Simulation summary

crystal  space group  system  method  energy of formation [eV]
Cu₇P  Fm3̄m, #225  Hᵢ⁰, 32-atom cell, Cu-rich  PET-MAD-S 1.6 (machine-learned potential)  0.43